Calculated properties

When tetragonal Re<sub>2</sub>Nb (space group I4/mmm, no. 139) is calculated with optB88-vdW, the density of states within about 0.2 eV of the Fermi level is 0.828 states/eV per atom, the shear modulus (Hill average) is 122.8 GPa, the Young's modulus (Hill average) is 323.6 GPa, the elastic constant C11 is 448.4 GPa, the elastic constant C12 is 223.1 GPa and the elastic constant C13 is 215.9 GPa. When rocksalt AgF (space group Fm-3m, no. 225) is calculated with AM05 (remark: doubtful), the density of states within about 0.2 eV of the Fermi level is 0.189 states/eV per atom. We ran PBEsol on orthorhombic AlGaV<sub>4</sub>B<sub>4</sub> (space group Cmmm, no. 65) and found that its density of states within about 0.2 eV of the Fermi level is 0.929 states/eV per atom. We ran revPBE on tetragonal Ti<sub>2</sub>TaBa<sub>3</sub>O<sub>9</sub> (space group P4/mmm, no. 123) (remark: doubtful) and found that its density of states within about 0.4 eV of the Fermi level is 0.195 states/eV per atom.